r2SCAN run on lutetium plutonium oxide LuPuO4 in P4/mmm finished: density = 11 g/cc
r2SCAN run on europium uranium oxide Eu3U2O10 in C2/m (remark: elastically unstable) finished: density = 9.21 g/cc
r²SCAN+U run on zircon-type praseodymium chromate(V) finished: density = 4.86 g/cc
r²SCAN+U run on MoCuSbO6 in P42nm finished: density = 6.32 g/cc
r2SCAN run on barium rhodium iridium antimonide Ba2RhIr3Sb4 in P-4m2 finished: density = 10.3 g/cc
r2SCAN run on Y3CoGe7 in Amm2 finished: density = 6.51 g/cc
r²SCAN+rVV10 run on PtTe5 in C2/m (remark: elastically unstable) finished: density = 8.01 g/cc
r²SCAN+U run on lanthanum molybdenum oxide LaMoO4 in P4/nbm finished: density = 5.91 g/cc
r2SCAN run on Rh2CoSn intermetallic in I4/mmm finished: density = 10.8 g/cc
r2SCAN run on TlS2IO8 in C2/m finished: density = 4.09 g/cc
r2SCAN run on Sr2Pt3AgIn4 intermetallic in P-4m2 finished: density = 9.25 g/cc
r2SCAN run on Ba3CuNb2O9 in C2/m (remark: elastically unstable) finished: density = 6.50 g/cc
r²SCAN+rVV10 run on molybdenum(IV) telluride (MoTe2) in P-6m2 finished: density = 7.32 g/cc [measured: MoTe2 (P63/mmc): density 7.7 g/cm³]
r2SCAN run on CoNi6Pt intermetallic in P-6m2 finished: density = 11.2 g/cc
r²SCAN+rVV10 run on CsCl-type dysprosium monoantimonide (remark: elastically unstable) finished: density = 8.84 g/cc
r2SCAN run on silver bismuth molybdenum oxide AgBiMoO5 in C2/c finished: density = 5.44 g/cc
r2SCAN run on chromium hafnium nitride CrHfN in P4/nmm finished: density = 11.1 g/cc
r2SCAN run on scandium zirconium ruthenium telluride Sc3Zr3RuTe2 in P-62m finished: density = 6.41 g/cc
r2SCAN run on calcium tantalum fluoride CaTa2F11 in Ibam finished: density = 5.11 g/cc
r2SCAN run on Sr2Pt4SnAs3 in P-4m2 finished: density = 10.4 g/cc
r2SCAN run on Zn2In intermetallic in P63/mmc finished: density = 7.37 g/cc
r2SCAN run on lutetium platinum silicide LuPt2Si2 in I4/mmm (remark: elastically unstable) finished: density = 12.3 g/cc
r2SCAN run on barium hafnium iridium oxide Ba2HfIrO6 in R-3m finished: density = 8.51 g/cc
r²SCAN+rVV10 run on niobium vanadium sulfide NbVS4 in Cmm2 (remark: elastically unstable) finished: density = 3.96 g/cc
r²SCAN+U run on Ni3Cr2TiP6O24 in R3 finished: density = 3.56 g/cc
r2SCAN run on Zr2Co4P3 in P-62m finished: density = 7.43 g/cc
r²SCAN+U run on barium manganese fluoride Ba2MnF6 in P-3m1 finished: density = 5.43 g/cc
r2SCAN run on Tb5Tl3 intermetallic in I4/mcm finished: density = 10.2 g/cc
r²SCAN+U run on barium iron oxide BaFeO3 in Cmcm finished: density = 5.94 g/cc [measured: BaFeO3 (perovskite type): density 6.303 g/cm³ (X-ray cell volume)]
r2SCAN run on Sr2O5S in C2/m (remark: elastically unstable) finished: density = 3.87 g/cc
r²SCAN+rVV10 run on Ba4PtCu intermetallic in P2/m finished: density = 4.99 g/cc
r²SCAN+U run on manganese rhenium oxide Mn3ReO6 in P1 finished: density = 6.75 g/cc